DFT results

compound, symmetry, system, functional, "distance from the Ir atom to its nearest neighbour, As (charge -1) [Å]", displacement of the Ir atom from the lattice site (charge -1) [Å], "distance from the Ir atom to its nearest neighbour, As (charge -2) [Å]", displacement of the Ir atom from the lattice site (charge -2) [Å]
InAl3As4, P-43m, "point defect Ir_{In}, atomically ordered alloy", DD-RSH-CAM, 2.45, 0.00, 2.41, 0.21